{"compound": "(101) surface of α-cristobalite SiO2 with 4.9 Q³ silanols/nm²", "system": "band of the Si-O stretch of OH bonded to Si (mixed with the motion of the slab's own bonds; 2 modes per cell) at the reacting site after the step O-H* + BCl3 → O-BCl2* + HCl, 1.6 nm² per periodic cell", "method": "PBEsol", "remark": "such values missed their lab check in r2SCAN+rVV10; the product may have lower forms", "mean harmonic wavenumber weighted by IR intensity [cm⁻¹]": 954}